Simulation summary

Compound  System  Functional  Remark  Result
Si30B8O72 model of borosilicate glass with four B for every 15 Si  one NH3 molecule, at one cell's bottleneck, in a ring of 8 Si, 2 B and 10 O atoms, centred 2.02 Å from the nearest atom of the undisturbed glass, closest contact H to O 2.28 Å, at the transition state  r2SCAN+rVV10  the glass is a bond-switching model  guest harm. vib. freq. (7th highest, glass fixed) 440 1/cm; guest harm. vib. freq. (8th highest, glass fixed) 430 1/cm; guest harm. vib. freq. (9th highest, glass fixed) 270 1/cm; guest harm. vib. freq. (10th highest, glass fixed) 200 1/cm; guest harm. vib. freq. (11th highest, glass fixed) 150 1/cm
GeSe2 with an amorphous structure  one Kr atom, at the top of the barrier in one periodic cell's bottleneck, closest contact 3.37 Å between Kr of the gas and Se of the glass, opening centred 2.32 Å from the nearest atom of the undisturbed structure  r2SCAN+rVV10  a learned potential made the glass  rigid-host harmonic ω_max of the guest 110 1/cm; 2nd highest harmonic frequency from the guest-only partial Hessian 70 1/cm
TiSi2O6 with an amorphous structure  one NO molecule, at one cell's bottleneck, in a ring of 3 Ti, 4 Si and 7 O atoms, centred 1.97 Å from the nearest atom of the undisturbed glass, closest contact N to O 2.40 Å, at the transition state  r2SCAN+rVV10  a learned potential made the glass; the search can miss sites where the gas takes an electron or reacts  rigid-host harmonic ω_max of the guest 1960 1/cm; 2nd highest harmonic frequency from the guest-only partial Hessian 260 1/cm; 3rd highest harmonic normal-mode frequency of the gas species with the glass network fixed 230 1/cm; guest harm. vib. freq. (4th highest, glass fixed) 180 1/cm; guest harm. vib. freq. (5th highest, glass fixed) 140 1/cm
amorphous SiO2 of ordinary density, built by bond switching  one NO molecule, at one cell's bottleneck, in a ring of 7 Si and 7 O atoms, centred 2.33 Å from the nearest atom of the undisturbed glass, closest contact N to O 2.56 Å, at the transition state  r2SCAN+rVV10  the glass is a bond-switching model; the search can miss sites where the gas takes an electron or reacts  rigid-host harmonic ω_max of the guest 1970 1/cm; 2nd highest harmonic frequency from the guest-only partial Hessian 250 1/cm; 3rd highest harmonic normal-mode frequency of the gas species with the glass network fixed 190 1/cm; guest harm. vib. freq. (4th highest, glass fixed) 190 1/cm; guest harm. vib. freq. (5th highest, glass fixed) 170 1/cm